First-principles data

1. GeSiN₂O (P2₁): PBE V/N 13.2 A^3/atom